Ca3Mg7Sn4 (space group C2/m, monoclinic) by DFT-r2SCAN -> colour CIELAB (L*) 79, colour CIELAB (a*) 1, colour CIELAB (b*) -3, colour CIELAB (C*) 3
Zr12Co6In (space group Im-3) by DFT-r2SCAN -> colour CIELAB (L*) 78, colour CIELAB (a*) 2, colour CIELAB (b*) -3, colour CIELAB (C*) 3
Ba3Ca2Sb4 (space group C2/m, monoclinic) by r²SCAN+rVV10 -> colour CIELAB (L*) 69, colour CIELAB (a*) -2, colour CIELAB (b*) 0.00, colour CIELAB (C*) 2
Pd5AuZn4 (space group P4/mmm, tetragonal) by DFT-r2SCAN -> colour CIELAB (L*) 80, colour CIELAB (a*) 3, colour CIELAB (b*) 7, colour CIELAB (C*) 8
Pd12Bi3Te (space group P4/mmm, tetragonal) by DFT-r2SCAN -> colour CIELAB (L*) 84, colour CIELAB (a*) 0.00, colour CIELAB (b*) 2, colour CIELAB (C*) 2
HfMoZn4 (space group F-43m, cubic) by DFT-r2SCAN -> colour CIELAB (L*) 75, colour CIELAB (a*) 2, colour CIELAB (b*) -1, colour CIELAB (C*) 2
NbPtTe5 (space group Cmcm, orthorhombic) by r²SCAN+rVV10 -> colour CIELAB (L*) 72, colour CIELAB (a*) -2, colour CIELAB (b*) 1, colour CIELAB (C*) 2
Y6Rh2In (space group Immm) by DFT-r2SCAN -> colour CIELAB (L*) 79, colour CIELAB (a*) -4, colour CIELAB (b*) 5, colour CIELAB (C*) 7
Th2Pd2In (space group P4/mbm, tetragonal) by DFT-r2SCAN -> colour CIELAB (L*) 78, colour CIELAB (a*) -1, colour CIELAB (b*) 6, colour CIELAB (C*) 6
SrPt4Ge2 (space group P42/mnm, tetragonal) by DFT-r2SCAN -> colour CIELAB (L*) 81, colour CIELAB (a*) -2, colour CIELAB (b*) 7, colour CIELAB (C*) 7
TaMoIr6 (space group P4/mmm, tetragonal) by DFT-r2SCAN -> colour CIELAB (L*) 83, colour CIELAB (a*) 0.00, colour CIELAB (b*) -1, colour CIELAB (C*) 1
CuAlSe2 (space group R3m, rhombohedral) by DFT-r2SCAN -> colour CIELAB (L*) 58, colour CIELAB (a*) 2, colour CIELAB (b*) -1, colour CIELAB (C*) 2
BaPdPt2In4 (space group R-3m, rhombohedral) by DFT-r2SCAN -> colour CIELAB (L*) 79, colour CIELAB (a*) 7, colour CIELAB (b*) 22, colour CIELAB (C*) 23
La2YAl2 (space group P4/mbm, tetragonal) by DFT-r2SCAN -> colour CIELAB (L*) 76, colour CIELAB (a*) -2, colour CIELAB (b*) -4, colour CIELAB (C*) 4
La3Ir2In4 (space group P-6, hexagonal) by DFT-r2SCAN -> colour CIELAB (L*) 79, colour CIELAB (a*) -1, colour CIELAB (b*) 3, colour CIELAB (C*) 3
TaNb2V (space group P4/mmm, tetragonal) by DFT-r2SCAN -> colour CIELAB (L*) 80, colour CIELAB (a*) -1, colour CIELAB (b*) 3, colour CIELAB (C*) 4